Q: What does rev-vdW-DF2 give for I abstraction from adsorbed SiIOC(CH3)(CHC(CH3)(O)), giving SiOC(CH3)(CHC(CH3)(O))* + I*, on Co/Si-terminated CoSi2(110) (remark: DFT didn't follow the whole path)?
A: The TS Si···I distance (bond cleavage) is 2.72 Å, the ν‡ (magnitude of the imaginary frequency, fixed slab) is 36 1/cm, the net Bader charge of the adsorbate at the transition state is -1.29 e and the ΔE_ZPE‡ for the forward reaction is -0.01 eV.

Q: What does HISS give for Cr on La's site in hexagonal La2O3 (space group P-3m1) (net spin 3 μB at charge 0 and 4 μB at charge -1) (remark: one vibration describes it poorly; such barriers missed their lab check, and real ones can be far lower)?
A: The Marcus barrier for electron capture in charge state 0 is 0.04 eV.

Q: What does HSE06 ΔSCF on r²SCAN geometries give for an O atom (neighbours Ga at 1.86 Å (which has 4 O), Zn at 1.96 Å (4 O), Zn at 2.05 Å (4 O), In at 2.26 Å (6 O)) in In-Ga-Zn oxide (amorphous, 2:1:3 metal atomic ratio) (pristine, quenched model 3) (remark: not checked against measurements; a learned potential made the glass)?
A: The O 1s binding energy relative to the average for oxygen in the defect-free film is 0.62 eV.

Q: What does ωB97X-D3(BJ) give for the protolytic ligand exchange Rh(Me-amd)(CO)2 + CH3SH → Rh(CH3S)(CO)2 + HMe-amd in the gas phase (HMe-amd: N,N'-dimethylacetamidine, Me-amd: N,N'-dimethylacetamidinate)?
A: The reacting Rh-N bond length in reactant 1 is 2.07 Å, the Rh–N Mayer bond order in the first reactant (reacting bond) is 0.93, the first reactant's Hirshfeld charge on rhodium is 0.22 e, the reacting H-S bond distance in reactant 2 is 1.34 Å and the Mayer bond order of the second reactant's reacting hydrogen–sulfur bond is 0.98.

Q: What does RPBE give for tin at the coincidence-lattice interface of rhodium (111) with the tantalum-terminated (0001) face of WC-type TaN (Γ = 1/1.00 atoms/nm², 16:13 interface supercell, twisted by 13.9°, TaN lattice strained 1.5% and 1.5%) (remark: the same calculation in r2SCAN missed its lab check; an idealized interface, with no sites tried inside the TaN; the conductor would break within itself first)?
A: The Rice-Wang ΔW_sep per solute, solute retained on the cleaved TaN surface (< 0 embrittling) is -0.35 eV.

Task: estimate the DFT-LDA result for planar-constrained layered-hexagonal ZnO:Se (Se on 4.17% of anion sites) (Zn48O46Se2 supercell, cell shape and volume relaxed to zero stress) (remark: not checked against measurements).
Answer: E − E_wz 158.6 meV per formula unit

Task: estimate the G0W0@ωB97X-D3(BJ)//ωB97X-D3(BJ) result for gaseous SeOF (name: fluorooxoselenium) (remark: not checked against measurements).
Answer: vertical ionization energy from occupied level 13 (counted from the HOMO, degenerate levels as one) 31.9 eV and vertical ionization energy from occupied level 14 (counted from the HOMO, degenerate levels as one) 37.2 eV

Q: What does RPBE on rescaled r²SCAN geometries give for decohesion at a (100) layer of gold atoms substituting for molybdenum in cubic molybdenum (space group Im-3m) (2.52 Au atoms/nm² (1 per 4 primitive surface cells), charge-neutral supercell, cleaved between atomic layers 1.58 Å apart) (remark: not checked against measurements; may be of another magnetic state)?
A: The relaxed cleavage energy (sum over both faces) is 4.86 J/m2.

Task: estimate the HISS result for germanium dangling bond with two Ge neighbors and one O neighbor, near the interface between Ge(001) and Al2O3 (0.9 Å into the Ge from interface 1, the upper (001) face of Ge against Al2O3, total charge 0, reaction: Ge• + HF → Ge-F + H) (remark: one path at one site in one model; the released atom ends up bonded, not free; not checked against measurements).
Answer: saddle-point energy relative to the neutral dangling bond and HF at infinite separation 0.72 eV

Q: What does collision theory for hard spheres 5 Å across give for the vapor-phase ligand metathesis of MoF5 with AlI3 giving MoF4I and AlFI2 (remark: not checked against measurements; no saddle was found, and the real rate may be far lower; one step's saddle wasn't found in DFT; the pair may be trapped as a complex)?
A: The log10 of an upper bound on the high-pressure-limit rate coefficient in cm³ molecule⁻¹ s⁻¹ at 100 °C is -9.7, the log10 of an upper bound on the high-pressure-limit rate coefficient in cm³ molecule⁻¹ s⁻¹ at 200 °C is -9.7, the log10 of an upper bound on the high-pressure-limit rate coefficient in cm³ molecule⁻¹ s⁻¹ at 300 °C is -9.6 and the log10 of an upper bound on the high-pressure-limit rate coefficient in cm³ molecule⁻¹ s⁻¹ at 400 °C is -9.6.

Q: What does HSE give for V_C near the SiO2/4H-SiC(11-20) interface (5.3 Å inside the 4H-SiC as measured from interface 1, site with 4 bonds to Si) (remark: one site in one model; a metastable level; this method missed its lab check; includes rebonding)?
A: The vertical (-1 → -2) level relative to the valence band maximum of 4H-SiC is 3.61 eV, the E_relax after vertical transition (-1 → -2) is 0.84 eV, the vertical (-2 → -1) level relative to the valence band maximum of 4H-SiC is 2.18 eV, the E_relax after vertical transition (-2 → -1) is 0.60 eV and the mass-weighted structural difference between the equilibrium geometries in charge states -1 and -2 is 4.6 amu^½ Å.

Task: estimate the DD-PBE0 on HSE06 geometries result for As on Ga's site next to a vacancy of Ga in zinc-blende GaAs (space group F-43m) (charge 0, spin 1/2, about C1 symmetry, nucleus: As with 3 Ga at 2.42 to 2.45 Å, 3.66 Å from the atom with the most spin) (remark: probably depends on the cell's size).
Answer: net unpaired spin inside the atomic Voronoi polyhedron 0.039 electrons

Q: What does PBEsol ΔSCF on r²SCAN+rVV10 geometries give for a C atom (in C8H25N4Ti; bonded to 3 H and N; one of 8 alike) of reacted Ti(NMe2)4 (turned into C8H25N4Ti (with H from the slab, on O)) on β-Si3N4(0001) surface with 6.0 OH and 6.0 NH groups per nm² (surface coverage 0.67 nm⁻²) (remark: not checked against measurements; the surface is metastable, as it has a lower form; other products may be lower)?
A: The C 1s BE shift, ref. C bonded to 3 H and N in gaseous Ti(NMe2)4, averaged over 8 such atoms is -0.08 eV.

Task: estimate the HSE result for the Sn–H complex (Sn_{Ge}–H_{i}) in zinc-blende SiGe (an ordered alloy, charge 0, spin 1/2, about C3v symmetry, nucleus: Si with 3 Ge at 2.39 to 2.40 Å and 1 Sn at 2.55 Å, 2.55 Å from the atom with the most spin, mean of 3 alike) (remark: this charge is never the stable one; sensitive to the k-mesh; rough, as it's sensitive to the k-mesh; the isotropic part lacks core polarization).
Answer: ²⁹Si A-tensor principal component of least magnitude -0.73 MHz, median-magnitude eigenvalue of A(²⁹Si) -1.82 MHz and ²⁹Si principal hyperfine coupling constant of largest magnitude -11.9 MHz

Task: estimate the PBEsol + Landauer transport result for Zn at the Σ5 (310)[001] symmetric tilt grain boundary in fcc Rh (substituting for Rh, 1.09 solute atoms per nm²) (remark: the same calculation in r2SCAN missed its lab check on pure metals' clean boundaries; may not be converged).
Answer: solute contribution to the specific grain boundary resistance 0.019 fΩ m², ASR (area-specific resistance) 0.562 fΩ m², R̄ 56.9 % and area-normalized Landauer conductance 1.012 ×10¹⁵ S/m²

Q: What does PBEsol ΔSCF on HSE06 geometries give for an added O atom (bonded to 1 O at 1.45 Å and 3 Hf at 2.19 to 2.42 Å; 3.4 Å into the amorphous HfO2 from the interface) at interstitial O (charge 0; 3.4 Å into the amorphous HfO2 from the interface) in a stack of amorphous HfO2 on amorphous SiO2 (remark: atoms' shifts narrowly missed their lab check; one small model of the interface)?
A: The core-level shift (CLS) of O 1s from its mean binding energy inside the pristine (defect-free) amorphous HfO2 is 2.18 eV, the O 1s binding energy shift due to initial-state effects, relative to the line averaged over the interior of the amorphous HfO2 before the defect is introduced is 2.13 eV and the final-state shift ΔE_FS(O 1s) vs. the mean line inside a-HfO2 without the defect is 0.05 eV.